| Compound | Space group | Functional | DOS at the Fermi level [per eV per atom] |
|---|---|---|---|
| CaMg2Ni2 | I4/mmm | DFT (r2SCAN) | 0.46 |